compound; case; functional; remark; C_Q (e²qQ/h) of ¹⁷O [MHz]; asymmetry ηQ of the quadrupole coupling tensor
amorphous InGaZnO₄ with a low mass density of 5.53 g cm⁻³; "O atom (bonded to 1 In and 2 Zn; 2.43 Å from the defect) at interstitial H (charge -1; as a hydroxyl; nearest metals Zn at 2.5 Å, Zn at 2.5 Å, Zn at 2.7 Å, Zn at 3.2 Å and Zn at 3.6 Å)"; DFT (r2SCAN); "such values missed their lab check; a learned potential made the glass; it may ionize in a larger cell; metals trap two of the electrons, and in HSE06 such forms are almost never as stable as charge +1; includes a lasting rearrangement of the glass"; 5.00; 0.76